DFT results

[r2SCAN+rVV10] Bi4SnTe7 in P-3m1: ΔEf = -0.27 eV per atom; vs experimental value: formation enthalpy = -255.8 kJ/mol (298 K, EMF)
[r2SCANh] LuBO3 (lutetium borate) in P2_1/m: ΔEf = -3.26 eV per atom
[r2SCAN] ThSbS in P4/nmm: ΔEf = -1.53 eV per atom
[r2SCAN] KLa2OsO6 in P2_1/c: ΔEf = -2.57 eV per atom
[r2SCAN] HfPtSi in Pnma: ΔEf = -1.16 eV per atom
[PBE] C15 HoPt2: ΔEf = -1.10 eV per atom
[r2SCAN] BeFe2O4 in Fd-3m: ΔEf = -1.87 eV per atom
[r2SCAN+rVV10] Rb2CrF6 in P6_3mc: ΔEf = -3.07 eV per atom